First-principles data

formula & functional & remark & reaction threshold energy from thermochemistry at 0 K [eV] \\
\hline
gas-phase dissociative electron attachment e⁻ + SiHEt → SiEt⁻ + H & r2SCAN-D4//ωB97X-D3(BJ) & not checked against measurements & 2.05 \\
gas-phase dissociative electron attachment e⁻ + AlMe3 → AlMe2⁻ + CH3 & r2SCAN-D4//ωB97X-D3(BJ) & not checked against measurements & 2.53 \\
gas-phase electron-impact dissociative ionization e + RuClBr → RuBr⁺ + Cl + 2e & PBE0-D3(BJ)//ωB97X-D3(BJ) & not checked against measurements & 11.97 \\
dissociative electron ionisation of isolated HfF(NH$_{2}$) (products: HfF, NH$_{2}$⁺, 2 e⁻) & CCSD(T)//ωB97X-D3(BJ) & not checked against measurements; the spin-orbit correction may lower a closed shell slightly too much & 15.57 \\